First-principles data

## GaBr2I in P63/mmc
GGA-PBEsol results
remark: doubtful
static dielectric constant: 15